Computed values

| Crystal | Symmetry | System | Method | Remark | Result |
|---|---|---|---|---|---|
| diffusion of the pair of substitutional Si and a vacancy on Al sites along the Σ3 (112)[1-10] symmetric tilt grain boundary in L12 Al3Sc | - | - | RPBE | not checked against measurements | diffusion barrier along [11̄0] 1.22 eV; diffusion barrier along [111̄] 1.40 eV; lowest activation energy for migration along the boundary minus that in the bulk 0.23 eV; migration barrier in the easiest direction minus the bulk's, plus the segregation energy -0.54 eV |
| C1 Hf1 | Fm3̄m | diffusion of interstitial tungsten | r2SCAN | not checked against measurements | 3D migration barrier 1.30 eV; solution energy at the highest saddle point, relative to bulk W 11.29 eV |
| diffusion of the pair of substitutional P and a vacancy on Al sites along the coincidence interface of Al3Sc(111) with Ta-terminated WC-type TaN(0001) | - | matched at 1:4 surface cells, rotated by 0°, TaN strained by -1.6% and -1.6% | r2SCAN | this method missed its lab check; an idealized interface | diffusion barrier along [101̄] 1.16 eV; diffusion barrier along [1̄21̄] 1.16 eV; lowest activation energy for migration along the boundary minus that in the bulk -0.13 eV; migration barrier in the easiest direction minus the bulk's, plus the segregation energy -0.30 eV |
| diffusion of the pair of substitutional Ag and a vacancy on Ni sites along the Σ5 (310)[001] symmetric tilt grain boundary in CsCl-type NiAl | - | - | PBEsol | not checked against measurements; a path might leave an antisite behind; a lower path may exist | diffusion barrier along [13̄0] 3.92 eV; lowest activation energy for migration along the boundary minus that in the bulk -0.50 eV; migration barrier in the easiest direction minus the bulk's, plus the segregation energy -2.00 eV |
| diffusion of the pair of substitutional Ru and a vacancy on Ti sites in bulk C54 TiSi2 | - | - | PBEsol | not checked against measurements | energy barrier for migration 4.21 eV |
| θ-TaN | P-6m2 | Pd migration by the vacancy mechanism, path: the lowest for long-range travel within one plane, on Ta's site, paired with a vacancy of Ta | PBEsol | not checked against measurements | diffusion energy barrier 2.78 eV |
| hexagonal La₂O₃ | P3̄m1 | diffusion of interstitial calcium, path: the lowest for long-range travel within one plane, charge +2 | HSE06 | not checked against measurements | diffusion energy barrier 1.49 eV; volume of migration, defined as +∂E_m/∂p 18.3 Å^3; biaxial strain sensitivity of the activation energy for migration, (001) plane, tension positive 207 meV/%; lowest (signed) strain coefficient of the migration energy among orientations, under uniaxial tension along [100] 1 meV/%; largest (most positive) strain coefficient of the migration energy among orientations, under uniaxial tension along [100] 64 meV/% |
| Ag | - | vacancy-assisted diffusion of substitutional aluminum on silver sites, path: the lowest for long-range travel | RPBE | - | diffusion energy barrier 0.42 eV |
| Ir1 O2 | P4₂/mnm | diffusion of interstitial manganese | RPBE on r2SCAN geometries | not checked against measurements | diffusion barrier along [001] 0.25 eV; 3D migration barrier 1.68 eV; solution energy at the highest saddle point, relative to bulk Mn 1.72 eV |
| interstitial F transport along the Σ3 (111)[11̄0] symmetric tilt grain boundary of CsCl-prototype IrAl | - | - | PBEsol | not checked against measurements; some host atoms leave their sites in the lowest form | diffusion barrier along [11̄0] 1.01 eV; diffusion barrier along [112̄] 1.01 eV; lowest activation energy for migration along the boundary minus that in the bulk 0.62 eV; migration barrier in the easiest direction minus the bulk's, plus the segregation energy -2.85 eV |
| CaF2 | Fm-3m | Cl migration by the interstitial mechanism, path: the lowest for long-range travel, charge +1 | r2SCAN | not checked against measurements | diffusion energy barrier 1.00 eV; volume of migration, defined as +∂E_m/∂p -3.7 Å^3; strain derivative of the migration barrier for biaxial strain in the (001) plane (tensile positive), minimum over orientations 11 meV/%; highest slope of migration energy vs. tensile biaxial strain in the (001) plane among hop orientations 39 meV/%; lowest (signed) strain coefficient of the migration energy among orientations, under uniaxial tension along [110] -22 meV/%; largest (most positive) strain coefficient of the migration energy among orientations, under uniaxial tension along [110] 43 meV/% |
| C1 W1 | P6̄m2 | indium diffusing by the vacancy mechanism, C-site substitutional–vacancy pair, vacancy also on the C site | r2SCAN | not checked against measurements; an upper bound; activation energies built on it missed their lab check | migration energy in the (001) plane 3.40 eV; upper bound on the barrier to 3D long-range migration, E_m 5.12 eV; highest saddle-point energy for solute jumps, relative to the most stable solute–vacancy pair 2.31 eV |
| diffusion of the O vacancy in bulk monoclinic ZrO2 | - | charge 0 | r2SCAN | this method missed its lab check; not relaxed in its magnetic state | energy barrier for migration 1.56 eV |
| Mo1 P1 | P6̄m2 | hafnium diffusing by the vacancy mechanism, Mo-site substitutional–vacancy pair, vacancy also on the Mo site | RPBE on r2SCAN geometries | not checked against measurements; a structure wasn't relaxed in its final electronic state; a saddle isn't fully relaxed; activation energies built on it missed their lab check | migration energy in the (001) plane 3.85 eV; upper bound on the barrier to 3D long-range migration, E_m 5.10 eV; highest saddle-point energy for solute jumps, relative to the most stable solute–vacancy pair 2.96 eV |
| diffusion of the interstitial F in bulk tetragonal MoSi2 | - | - | r2SCAN | this method missed its lab check | energy barrier for migration 0.47 eV |
| N1 V1 | P6̄m2 | tin diffusing by the vacancy mechanism, V-site substitutional–vacancy pair, vacancy also on the V site | r2SCAN | not checked against measurements; a structure wasn't relaxed in its final electronic state; activation energies built on it missed their lab check | migration energy in the (001) plane 2.55 eV; upper bound on the barrier to 3D long-range migration, E_m 2.94 eV; highest saddle-point energy for solute jumps, relative to the most stable solute–vacancy pair 1.37 eV |
| Au | Fm3̄m | tungsten diffusing by the vacancy mechanism, Au-site substitutional–vacancy pair, vacancy also on the Au site | optB86b-vdW on r2SCAN geometries | not checked against measurements | 3D migration barrier 1.71 eV; highest saddle-point energy for solute jumps, relative to the most stable solute–vacancy pair 1.71 eV; solute–vacancy binding energy (positive = attractive) 0.05 eV |
| Ti2N | P42/mnm | Na migration by the interstitial mechanism | PBEsol on r2SCAN geometries | not checked against measurements | diffusion barrier along [001] 0.08 eV; 3D migration barrier 2.53 eV; solution energy at the highest saddle point, relative to bulk Na 6.15 eV |
| C1 Nb1 | Fm3̄m | rhodium diffusing by the vacancy mechanism, C-site substitutional–vacancy pair, vacancy also on the C site | RPBE on r2SCAN geometries | not checked against measurements; the ideal crystal is unstable in this method; activation energies built on it missed their lab check | 3D migration barrier 2.53 eV; highest saddle-point energy for solute jumps, relative to the most stable solute–vacancy pair 1.67 eV |
| diffusion of the interstitial F along the coincidence interface of Si-terminated CoSi2(111) with β-Si3N4(0001) | - | periodic interface cell with 4:1 surface cells, 0° between the lattices, Si₃N₄ strain -1.2% × -1.2% | r2SCAN | this method missed its lab check; an idealized interface; depends on the coverage, as the cell is narrow | diffusion barrier along [1̄01] 1.48 eV; diffusion barrier along [12̄1] 1.48 eV |
| Si2 Zr1 | Cmcm | lithium diffusing by the vacancy mechanism, replacing Si, paired with a vacancy on the Si sublattice, axis lengths c < a < b | PBEsol on r2SCAN geometries | not checked against measurements; activation energies built on it missed their lab check | diffusion barrier along [001] 1.11 eV; upper bound on E_m for in-plane migration in (010) 1.18 eV; upper bound on the barrier to 3D long-range migration, E_m 1.81 eV; highest saddle-point energy for solute jumps, relative to the most stable solute–vacancy pair 0.96 eV |
| C2 Si1 Ti3 | P6₃/mmc | scandium diffusing by the vacancy mechanism, Si-site substitutional–vacancy pair, vacancy also on the Si site | r2SCAN | not checked against measurements; activation energies built on it missed their lab check | migration energy in the (001) plane 1.02 eV; highest saddle-point energy for solute jumps, relative to the most stable solute–vacancy pair 1.02 eV |
| Nb1 Si2 | P6₂22 | potassium diffusing by the vacancy mechanism, Si-site substitutional–vacancy pair, vacancy also on the Si site | PBEsol on r2SCAN geometries | not checked against measurements; activation energies built on it missed their lab check | diffusion barrier along [001] 2.34 eV; upper bound on the barrier to 3D long-range migration, E_m 2.70 eV; highest saddle-point energy for solute jumps, relative to the most stable solute–vacancy pair 2.20 eV |
| Al3 Ni2 | P3̄m1 | potassium diffusing by the vacancy mechanism, Al-site substitutional–vacancy pair, vacancy also on the Al site | optB86b-vdW on r2SCAN geometries | not checked against measurements; an upper bound; activation energies built on it missed their lab check | migration energy in the (001) plane 3.23 eV; upper bound on the barrier to 3D long-range migration, E_m 3.92 eV |
| zinc blende ZnS | - | diffusion of interstitial lithium, path: the lowest for long-range travel, charge +1 | PBEsol | not checked against measurements | diffusion energy barrier 0.56 eV; volume of migration, defined as +∂E_m/∂p 1.5 Å^3; biaxial strain sensitivity of the activation energy for migration, (001) plane, tension positive -6 meV/%; lowest (signed) strain coefficient of the migration energy among orientations, under uniaxial tension along [110] -11 meV/%; largest (most positive) strain coefficient of the migration energy among orientations, under uniaxial tension along [110] 5 meV/% |
| Si1 Ti1 | Pnma | zirconium diffusing by the vacancy mechanism, Ti-site substitution plus Ti vacancy, b < c < a cell convention | r2SCAN | not checked against measurements; activation energies built on it missed their lab check | diffusion barrier along [010] 3.47 eV; upper bound on the barrier to 3D long-range migration, E_m 3.99 eV; highest saddle-point energy for solute jumps, relative to the most stable solute–vacancy pair 3.18 eV |
| diffusion of the interstitial H in bulk θ-CuAl2 | - | - | r2SCAN+rVV10 | the same calculation in r2SCAN missed its lab check | energy barrier for migration 0.07 eV |
| diffusion of the interstitial N along the Σ11 (113)[1-10] symmetric tilt grain boundary in fluorite NiSi2 | - | - | PBEsol | not checked against measurements; some host atoms leave their sites in the lowest form | diffusion barrier along [11̄0] 1.58 eV; diffusion barrier along [332̄] 1.58 eV; lowest activation energy for migration along the boundary minus that in the bulk 1.23 eV; migration barrier in the easiest direction minus the bulk's, plus the segregation energy -0.47 eV |
| sinoite (Si₂N₂O) | - | diffusion of interstitial nickel, path: the lowest for long-range travel along one line, charge 0 | HSE06 | not checked against measurements | diffusion energy barrier 0.61 eV |
| 3C-SiC | F-43m | Mn migration by the interstitial mechanism, path: the lowest for long-range travel, charge +1 | PBEsol | a change of spin could lower the barrier; not checked against measurements | diffusion energy barrier 2.79 eV; volume of migration, defined as +∂E_m/∂p 7.4 Å^3; strain derivative of the migration barrier for biaxial strain in the (001) plane (tensile positive), minimum over orientations -145 meV/%; highest slope of migration energy vs. tensile biaxial strain in the (001) plane among hop orientations -112 meV/%; lowest (signed) strain coefficient of the migration energy among orientations, under uniaxial tension along [110] -183 meV/%; largest (most positive) strain coefficient of the migration energy among orientations, under uniaxial tension along [110] 29 meV/% |
| Co1 Si2 | Fm3̄m | zinc diffusing by the vacancy mechanism, Si-site substitutional–vacancy pair, vacancy also on the Si site | PBEsol on r2SCAN geometries | not checked against measurements; a structure wasn't relaxed in its final electronic state; an upper bound; activation energies built on it missed their lab check | 3D migration barrier 1.43 eV; highest saddle-point energy for solute jumps, relative to the most stable solute–vacancy pair 0.93 eV |
| W | Im-3m | Ca migration by the vacancy mechanism, on W's site, paired with a vacancy of W | r2SCAN | not checked against measurements | 3D migration barrier 2.04 eV; highest saddle-point energy for solute jumps, relative to the most stable solute–vacancy pair 0.38 eV; solute–vacancy binding energy (positive = attractive) 0.60 eV |